First-principles data

Q: What does r²SCAN+rVV10 shifted to the HSE06 gap give for Au₂InAsSe₄ (P1)?
A: The calculated energy difference ΔE (absorption onset minus band gap) is 0.20 eV, the lowest photon energy with direct absorption coefficient α_dir ≥ 10 μm⁻¹ is 1.98 eV, the direct-transition absorption coefficient α(589 nm) is 20 per μm and the theoretical maximum power conversion efficiency of a 0.5 μm thick solar cell from direct absorption is 25.9 %.